Computed values

compound & case & theory & remark & result \\
\hline
amorphous InGaZnO_x (In/Ga/Zn molar ratio 1/1/2) & In atom (bonded to 5 O; 3.62 Å from the defect) at interstitial H (charge +1; as a hydroxyl; nearest metals Zn at 2.3 Å, Ga at 2.4 Å, Ga at 2.7 Å, Zn at 2.9 Å and Zn at 3.1 Å) & LAK on r2SCAN geometries & such values missed their lab check, which had only other elements; a learned potential made the glass; includes a lasting rearrangement of the glass; the sign means little, as η is near 1 & ¹¹⁵In C_Q 268 MHz \\
In$_2$O$_3$ in the amorphous state & In atom (bonded to 5 O; 3.58 Å from the defect) at an O vacancy holding one H (charge +1; as H on metal; the missing O was bonded to 3 In; nearest metals In at 2.0 Å, In at 2.2 Å, In at 2.5 Å, In at 3.2 Å and In at 3.7 Å) & LAK on r2SCAN geometries & such values missed their lab check, which had only other elements; a learned potential made the glass & ¹¹⁵In C_Q -226 MHz \\
amorphous InGaZnO_x (In/Ga/Zn molar ratio 2/1/2) & In atom (bonded to 6 O at 2.07 to 2.51 Å), defect-free, quenched sample 2 & HSE06 on r2SCAN geometries & such values missed their lab check, which had only other elements; a learned potential made the glass & ¹¹⁵In C_Q -317 MHz \\
InGaZnO$_4$ in the amorphous state & In atom (bonded to 6 O; 3.71 Å from the defect) at interstitial H (charge +1; as a hydroxyl; nearest metals Ga at 2.6 Å, In at 2.6 Å, Zn at 2.6 Å, Zn at 2.9 Å and Ga at 3.2 Å) & r²SCAN & such values missed their lab check, which had only other elements; a learned potential made the glass; includes a lasting rearrangement of the glass & ¹¹⁵In C_Q 221 MHz; electric-field-gradient (EFG) asymmetry η 0.68 \\
amorphous InGaZnO_x (In/Ga/Zn molar ratio 4/1/1) & In atom (bonded to 5 O; 3.55 Å from the defect) at interstitial H (charge -1; as a hydroxyl; nearest metals Zn at 2.3 Å, In at 2.5 Å, In at 2.6 Å, In at 2.6 Å and In at 2.8 Å) & HSE06 on r2SCAN geometries & such values missed their lab check, which had only other elements; a learned potential made the glass; it may ionize in a larger cell; metals trap two of the electrons, and in HSE06 such forms are almost never as stable as charge +1 & ¹¹⁵In C_Q -236 MHz \\
amorphous In-Ga oxide (In:Ga = 1:1) & In atom (bonded to 6 O; 3.80 Å from the defect) at an O vacancy holding one H (charge +1; as H on metal; the missing O was bonded to 3 In and 1 Ga; nearest metals Ga at 1.8 Å, In at 2.3 Å, In at 2.4 Å, Ga at 3.2 Å and In at 3.3 Å) & r²SCAN & such values missed their lab check, which had only other elements; a learned potential made the glass & ¹¹⁵In C_Q -198 MHz; electric-field-gradient (EFG) asymmetry η 0.22 \\
amorphous In-Ga-Zn oxide (In:Ga:Zn = 2:1:1) & In atom (bonded to 5 O; 2.69 Å from the defect) at interstitial H (charge +1; as a hydroxyl; nearest metals Zn at 2.4 Å, Ga at 2.5 Å, In at 2.7 Å, Zn at 2.8 Å and Ga at 3.1 Å) & HSE06 on r2SCAN geometries & such values missed their lab check, which had only other elements; a learned potential made the glass & ¹¹⁵In C_Q -501 MHz \\
a-In-Zn-O (cation ratio In:Zn = 5:1) & In atom (bonded to 6 O; 3.87 Å from the defect) at an O vacancy holding one H (charge +1; as H on metal; the missing O was bonded to 3 In and 1 Zn; nearest metals In at 2.0 Å, Zn at 2.5 Å, In at 2.6 Å, In at 2.8 Å and In at 3.0 Å) & r²SCAN & such values missed their lab check, which had only other elements; a learned potential made the glass & ¹¹⁵In C_Q 232 MHz; electric-field-gradient (EFG) asymmetry η 0.40 \\